free-standing (110) slab of monoclinic (P21/c) ZrO2 with 8 cation layers, surface oxygen replaced by fluorine (2 F per O), 3 O exchanged per side per 39 Å²
functional: r2SCAN+rVV10
remark: not checked against measurements
surface energy σ (mean of both faces, relative to the crystal and free HF and H2O at 0 K): -0.8 J m⁻²
energy measured from bulk monoclinic (P21/c) and reservoirs of free HF and H2O at 0 K: -232.6 meV per cation
formation energy of the F-substituted slab from the clean slab and HF with loss of H2O, per O replaced by 2 F (negative if favourable): -1.993 eV
abs(E_vac(top face) − E_vac(bottom face)): 0.00 eV
ionisation energy minus that of the adsorbate-free film (taken from the bulk valence band edge, mean of both sides): 3.64 eV

freestanding HfO2 membrane with (011) faces and 6 cation layers, derived from the polar oIII polymorph (Pca2_1), polar c axis, OH⁻ groups added to the positive face and H⁺ ions to the negative face, 1 of each per 37 Å² surface cell
functional: PBEsol on r2SCAN+rVV10 geometries
remark: not checked against measurements
surface energy σ (mean of both faces, relative to the crystal and free H2O at 0 K): 1.1 J m⁻²
E_form from bulk monoclinic P21/c and free molecular H2O at 0 K: 504.5 meV per cation
total energy of the corresponding bulk phase relative to the bulk m-phase (P21/c): 60.0 meV per cation
ΔE_rxn per pair of charges added to the faces (clean-slab reference, H2O consumed, exothermic if negative): -3.194 eV

freestanding Hf0.5Zr0.5O2 membrane with (001) faces and 6 cation layers, derived from the polar oIII polymorph (Pca2_1), P ∥ c, alternating Hf/Zr planes, 3 H2O(ads) per face and 1 H⁺ moved (P+ face → P− face) per 26 Å²
functional: one-shot HSE06 on r2SCAN+rVV10 orbitals and geometries
remark: not checked against measurements
surface energy σ (mean of both faces, relative to the crystal and free H2O at 0 K): -0.4 J m⁻²
E_form from bulk monoclinic P21/c and free molecular H2O at 0 K: -35.9 meV per cation
total energy of the corresponding bulk phase relative to the bulk m-phase (P21/c): 66.7 meV per cation